* Ti<sub>3</sub>V<sub>3</sub>C<sub>2</sub>N<sub>4</sub> (C2/m, #12), -2.4% biaxial strain in the (001) plane: DFT-PBE longest Ti–neighbour distance in the first coordination sphere 2.193 Å, lattice strain Δd/d<sub>0</sub> of the (001) planes 1.393 %
* HfSiC<sub>2</sub> (P3m1, #156): DFT-r2SCAN direction-averaged hole mass m<sub>h</sub> (harmonic mean) 1.066 m0
* W<sub>2</sub>MoReS<sub>8</sub> (P-6m2, #187), at 2 GPa: GFN1-xTB (tight binding) (remark: doubtful: it relaxed to a cell whose proportions differ from the given one's by over 8%) mean density of states in a window of roughly ±0.4 eV centred on E<sub>F</sub> 0.247 states/eV per atom
* TaNSe (P2<sub>1</sub>/c, #14): DFT (LDA) mean density of states in a window of roughly ±0.4 eV centred on E<sub>F</sub> 0.147 states/eV per atom